DFT results

tetragonal Au1 Ga6 Y1 [No. 123] | r2SCAN meta-GGA | Ga 4p PDOS per atom integrated over occupied states: 2.2 | band center ε_4p − E_F of occupied Ga states: -4.10 eV
Ca3La2Sb3O14 [C2/m] | r2SCAN meta-GGA | mean Bader effective charge Q_B of Ca: 1.62 e | mean Bader effective charge Q_B of La: 2.18 e | mean Bader effective charge Q_B of Sb: 3.08 e | mean Bader effective charge Q_B of O: -1.32 e
orthorhombic Cs4 Ge1 Pb1 Zn2 [No. 38] | r2SCAN shifted to the HSE06 gap | calculated absorption onset relative to the band gap: 0.40 eV | direct optical absorption onset E_onset at 10 μm⁻¹: 1.48 eV | direct contribution to the absorption coefficient at 589 nm: 42 per μm | ideal PCE at 0.5 μm absorber thickness (direct transitions only): 18.8 %
rhombohedral Br6 Ce1 K1 Li2 [No. 146] | r2SCAN+U | centroid of the occupied Br 4p PDOS (E_VBM = 0): -2.20 eV
TaBS [P-3m1] | r2SCAN+rVV10 | lightness (L*): 69 | a* coordinate in CIELAB color space: 2 | b* coordinate in CIELAB colour space: 0.00 | chroma in the CIE L*a*b* colour space: 2
C24H14O [P21] | r2SCAN+rVV10 shifted to the HSE06 gap | zero-frequency electronic refractive index: 2.11 | ion-clamped dielectric constant: 4.46 | refractive index n (λ = 589 nm): 2.36 | Δn(λ → ∞): 0.278 | birefringence Δn at 589 nm: 0.323 | direct optical absorption onset E_onset at 1 μm⁻¹: 2.68 eV
Na3V3O8 [C2/m] | r2SCAN+U | atomic volume: 12.6 Å³ per atom
AgCrS2 [P63/mmc] | r2SCAN meta-GGA | B/G: 3.56 | P-wave velocity V_P: 4.73 km/s | shear-wave speed c_s: 2.14 km/s | average speed of sound: 2.41 km/s | Debye temperature T_D: 266 K | κ_L,min: 0.69 W m-1 K-1